Relaxed structures from a DFT study of La on Zr's site next to Si on Zr's site in ZrO2 (P21/c)

They can include metastable forms, forms that only their symmetry keeps from distorting, and reference structures, such as a clean host or a free molecule. Many lattices were held, and may come from another functional. Learned potentials proposed many of the starting structures, and made any amorphous part.

A supercell with the defect (1 La, 48 O, 1 Si and 22 Zr atoms, charge -1), relaxed in r2SCAN:
72
Lattice="-6.0151 5.2249 5.2704 -6.0151 -5.2249 5.2704 3.43 0 10.5114" pbc="T T T"
O -3.546 0.822 3.482
Zr -1.818 -0.233 3.743
Zr -4.675 -2.833 4.181
Zr -4.693 2.362 4.202
O -2.829 -1.815 4.394
O -1.084 1.29 5.005
O -5.307 -1.071 5.209
O -0.598 -1.277 5.388
O -5.792 3.88 5.403
O -3.871 -3.488 6.046
O -3.938 1.723 6.069
Zr -2.166 -2.383 6.377
Zr -2.27 2.855 6.371
Zr -5.18 -4.932 6.712
Zr 0.084 0.193 6.74
Zr -5.11 0.188 6.815
O -3.363 -0.913 7.134
O -6.841 -3.417 7.505
O -1.529 1.301 7.63
O -6.688 1.423 7.829
O -1.02 -1.348 8.014
O -6.236 4.001 8.017
O -6.08 -1.085 8.195
O -4.48 -4.228 8.618
O 0.867 0.703 8.645
O -9.467 0.872 8.682
O -4.255 1.002 8.679
Zr -2.573 -0.17 8.986
Zr -7.754 -0.195 9.077
Zr -5.574 -2.696 9.402
Zr -5.537 2.398 9.425
O -3.846 3.532 9.719
O -8.991 -1.724 9.759
O -3.861 -1.581 9.837
O -1.974 1.235 10.457
O -7.073 1.261 10.456
O -1.457 -1.288 10.622
O -6.656 -1.28 10.712
O -4.774 -3.519 11.282
O -4.74 1.651 11.355
O 0.3 1.81 11.549
Zr -3.067 -2.406 11.617
Zr -3.011 2.796 11.606
Zr -5.96 0.192 12.129
Zr -0.871 0.189 12.053
O -9.555 -0.854 12.333
O 0.907 -0.822 12.283
O -4.216 4.272 12.291
O -4.431 -1.182 12.695
O -2.373 -3.918 12.973
O -7.518 1.38 13.048
O -2.451 1.283 13.096
O -1.932 -1.371 13.191
O -7.301 -1.189 13.177
O -1.872 3.816 13.258
O -5.26 0.715 14.103
Zr -8.771 -0.15 14.248
Zr -3.456 4.915 14.221
Zr -3.371 -0.271 14.385
La -6.189 -2.641 14.563
Zr -6.398 2.374 14.688
O -4.648 3.394 14.952
O -2.66 -4.112 15.519
O -4.19 -1.85 15.579
O -8.033 1.331 15.636
O -2.886 1.267 15.734
O -7.578 -1.146 15.93
O -5.665 1.714 16.627
Zr -3.925 2.838 16.91
Si -4.44 -2.45 17.112
Zr -6.845 0.229 17.334
O -5.081 -1.067 17.753

A supercell with the defect (1 La, 48 O, 1 Si and 22 Zr atoms, charge -1), relaxed in HSE06:
72
Lattice="-6.0151 5.2249 5.2704 -6.0151 -5.2249 5.2704 3.43 0 10.5114" pbc="T T T"
O -3.534 0.841 3.469
Zr -1.823 -0.241 3.749
Zr -4.667 -2.833 4.187
Zr -4.685 2.361 4.208
O -2.842 -1.796 4.426
O -1.07 1.288 4.989
O -5.326 -1.073 5.218
O -0.607 -1.28 5.401
O -5.803 3.878 5.412
O -3.86 -3.503 6.033
O -3.923 1.711 6.055
Zr -2.169 -2.38 6.383
Zr -2.272 2.864 6.373
Zr -5.173 -4.931 6.709
Zr 0.091 0.197 6.744
Zr -5.106 0.19 6.817
O -3.374 -0.927 7.152
O -6.82 -3.403 7.483
O -1.518 1.302 7.622
O -6.672 1.43 7.823
O -1.034 -1.341 8.027
O -6.249 4.011 8.024
O -6.082 -1.07 8.213
O -4.471 -4.215 8.602
O 0.892 0.73 8.613
O -9.452 0.89 8.661
O -4.246 1.014 8.665
Zr -2.583 -0.175 8.989
Zr -7.754 -0.195 9.076
Zr -5.569 -2.695 9.402
Zr -5.531 2.395 9.43
O -3.855 3.546 9.737
O -9.002 -1.699 9.784
O -3.864 -1.578 9.848
O -7.066 1.262 10.449
O -1.969 1.231 10.459
O -1.472 -1.291 10.635
O -6.666 -1.283 10.718
O -4.764 -3.532 11.262
O -4.734 1.638 11.332
O 0.325 1.778 11.529
Zr -3.072 -2.405 11.619
Zr -3.019 2.795 11.608
Zr -5.959 0.196 12.131
Zr -0.871 0.187 12.061
O 0.885 -0.856 12.317
O -4.23 4.244 12.315
O -9.563 -0.867 12.355
O -4.429 -1.175 12.692
O -2.359 -3.916 12.965
O -7.508 1.384 13.045
O -2.436 1.283 13.093
O -1.943 -1.369 13.203
O -7.303 -1.182 13.187
O -1.886 3.817 13.269
O -5.24 0.75 14.07
Zr -8.777 -0.15 14.25
Zr -3.46 4.91 14.222
Zr -3.371 -0.269 14.384
La -6.209 -2.654 14.572
Zr -6.398 2.373 14.693
O -4.669 3.426 14.981
O -2.638 -4.121 15.506
O -4.216 -1.833 15.573
O -8.023 1.331 15.63
O -2.871 1.273 15.726
O -7.589 -1.148 15.944
O -5.652 1.687 16.604
Zr -3.929 2.838 16.909
Si -4.44 -2.454 17.101
Zr -6.845 0.231 17.338
O -5.091 -1.09 17.769

A supercell with the defect (1 La, 48 O, 1 Si and 22 Zr atoms, charge -1), relaxed in PBEsol:
72
Lattice="-6.0151 5.2249 5.2704 -6.0151 -5.2249 5.2704 3.43 0 10.5114" pbc="T T T"
O -3.538 0.832 3.48
Zr -1.819 -0.245 3.748
Zr -4.676 -2.838 4.183
Zr -4.694 2.359 4.207
O -2.841 -1.806 4.416
O -1.081 1.287 5.008
O -5.319 -1.076 5.214
O -0.6 -1.277 5.39
O -5.793 3.885 5.405
O -3.866 -3.493 6.044
O -3.933 1.723 6.07
Zr -2.163 -2.376 6.383
Zr -2.267 2.864 6.372
Zr -5.179 -4.926 6.713
Zr 0.077 0.204 6.739
Zr -5.112 0.194 6.814
O -3.368 -0.914 7.137
O -6.821 -3.428 7.509
O -1.531 1.303 7.632
O -6.683 1.422 7.828
O -1.024 -1.345 8.018
O -6.238 3.997 8.018
O -6.088 -1.09 8.19
O -4.474 -4.231 8.618
O 0.876 0.722 8.626
O -9.459 0.882 8.674
O -4.255 0.997 8.68
Zr -2.575 -0.177 8.989
Zr -7.751 -0.199 9.077
Zr -5.576 -2.704 9.403
Zr -5.536 2.391 9.429
O -3.847 3.532 9.723
O -8.996 -1.717 9.767
O -3.861 -1.589 9.831
O -1.971 1.236 10.459
O -7.072 1.262 10.457
O -1.464 -1.287 10.627
O -6.657 -1.278 10.71
O -4.772 -3.518 11.276
O -4.736 1.652 11.346
O 0.317 1.785 11.535
Zr -3.068 -2.399 11.617
Zr -3.012 2.804 11.61
Zr -5.961 0.202 12.128
Zr -0.876 0.192 12.06
O -9.555 -0.857 12.341
O 0.891 -0.844 12.307
O -4.226 4.266 12.297
O -4.426 -1.167 12.683
O -2.369 -3.912 12.974
O -2.443 1.288 13.097
O -7.516 1.381 13.051
O -1.935 -1.369 13.197
O -7.295 -1.19 13.18
O -1.879 3.819 13.261
O -5.244 0.74 14.084
Zr -8.769 -0.156 14.248
Zr -3.459 4.912 14.218
Zr -3.369 -0.272 14.38
La -6.211 -2.655 14.574
Zr -6.4 2.37 14.691
O -4.66 3.415 14.968
O -2.66 -4.11 15.519
O -4.211 -1.835 15.563
O -8.027 1.328 15.639
O -2.88 1.272 15.732
O -7.582 -1.148 15.932
O -5.655 1.704 16.616
Zr -3.921 2.845 16.912
Si -4.429 -2.45 17.109
Zr -6.848 0.238 17.334
O -5.095 -1.069 17.761

A supercell with the defect (1 La, 48 O, 1 Si and 22 Zr atoms, charge -1), relaxed in RPBE:
72
Lattice="-6.0151 5.2249 5.2704 -6.0151 -5.2249 5.2704 3.43 0 10.5114" pbc="T T T"
O -3.556 0.802 3.499
Zr -1.812 -0.233 3.738
Zr -4.682 -2.838 4.181
Zr -4.695 2.358 4.198
O -2.82 -1.83 4.368
O -1.095 1.289 5.014
O -5.302 -1.074 5.211
O -0.589 -1.272 5.383
O -5.782 3.884 5.397
O -3.883 -3.472 6.063
O -3.95 1.74 6.087
Zr -2.165 -2.379 6.373
Zr -2.266 2.853 6.366
Zr -5.184 -4.931 6.712
Zr 0.081 0.197 6.743
Zr -5.117 0.188 6.812
O -3.354 -0.898 7.114
O -6.847 -3.435 7.521
O -1.538 1.304 7.637
O -6.703 1.418 7.832
O -1.011 -1.355 8.007
O -6.223 3.99 8.014
O -6.08 -1.104 8.175
O -4.487 -4.245 8.637
O 0.845 0.683 8.676
O -9.482 0.854 8.704
O -4.265 0.988 8.695
Zr -2.567 -0.171 8.982
Zr -7.75 -0.197 9.076
Zr -5.576 -2.703 9.403
Zr -5.541 2.393 9.425
O -8.977 -1.746 9.732
O -3.84 3.519 9.704
O -3.855 -1.591 9.82
O -1.979 1.239 10.454
O -7.081 1.26 10.459
O -1.445 -1.283 10.614
O -6.644 -1.275 10.707
O -4.783 -3.506 11.302
O -4.745 1.661 11.376
Zr -3.063 -2.399 11.614
O 0.281 1.835 11.568
Zr -3.007 2.801 11.608
Zr -0.87 0.193 12.049
Zr -5.961 0.195 12.131
O -9.543 -0.84 12.309
O 0.93 -0.79 12.252
O -4.205 4.294 12.273
O -4.424 -1.171 12.683
O -2.387 -3.915 12.981
O -2.463 1.286 13.096
O -7.529 1.378 13.051
O -1.919 -1.373 13.186
O -7.295 -1.2 13.176
O -1.862 3.816 13.254
O -5.275 0.692 14.131
Zr -8.768 -0.155 14.248
Zr -3.457 4.917 14.224
Zr -3.371 -0.274 14.383
La -6.19 -2.643 14.567
Zr -6.398 2.37 14.686
O -4.633 3.368 14.928
O -2.683 -4.103 15.533
O -4.183 -1.866 15.558
O -8.043 1.328 15.64
O -2.899 1.263 15.738
O -7.567 -1.146 15.923
O -5.681 1.742 16.654
Zr -3.923 2.842 16.911
Si -4.429 -2.442 17.114
Zr -6.849 0.235 17.333
O -5.068 -1.03 17.727
